Computed values

freestanding (100)-oriented nonpolar Pbcn ZrO₂ thin film with a thickness of 6 cation layers, Miller indices referred to a 5.0 × 5.6 × 5.2 Å cell, 1 HF adsorbed per 29 Å² surface cell on each side; one-shot HSE06 on r²SCAN+rVV10 orbitals and geometries (remark: not checked against measurements; the Pbcn crystal isn't quite a minimum; the bare film is only metastable; sensitive to the arrangement of H); change in ionization potential relative to the bare film (from the bulk VBM, averaged over both surfaces): 0.57 eV